Simulation summary

We ran LAK on r²SCAN geometries on an O atom (bonded to 1 In, 1 Ga and 1 Zn; 3.43 Å from the defect) at an O vacancy (charge +2; the missing O was bonded to 1 In, 1 Ga and 1 Zn; nearest metals In at 2.6 Å, Zn at 2.7 Å, Zn at 2.8 Å, Ga at 2.9 Å and In at 3.1 Å) in a-InGaZnO₄ obtained at a quenching rate of 270 K ps⁻¹ (remark: such values missed their lab check; a learned potential made the glass; includes a lasting rearrangement of the glass) and found that its oxygen-17 quadrupolar coupling C_Q is 4.54 MHz.